Computed values

O vacancy holding two H in amorphous In-Ga oxide (In:Ga = 1:1) by DD-PBE0 (remark: a learned potential made the glass; not checked against measurements; a larger cell would probably lower r2SCAN's barrier at some sites) → site-to-site spread (1σ) in the lowest elementary-step reaction barrier from two metal-coordinated H to H₂ at charge 0 0.15 eV